DFT results

crystal; symmetry; case; theory; remark; result
Al7P2As3Sb2; #160; neutral As monovacancy (site 3 of 3), 56-atom cell, from the pure elements; optB86b-vdW; doubtful: it includes the strain energy of another functional's geometry; formation energy 3.74 eV
MoWSi2Ge2; #65; -; RPA@r2SCAN; -; energy of mixing from MoSiGe and WSiGe in the Cmmm structure 1.517 meV/atom
Au4Zn; R-3m; (10-11) surface, 7.5 Å film; r2SCAN meta-GGA; -; "mean distance to the nearest neighbour 2.661 Å; distance between the film's outermost nuclei 6.353 Å; shortest distance between two atoms 2.557 Å"
Sr3In3SnGe2H3; R3; -; SCAN+rVV10; -; "hole mass (harmonic mean over directions) 0.103 m_e; energy of mixing from SrInGeH and SrInSnH in the P3m1 structure 2.210 meV/atom"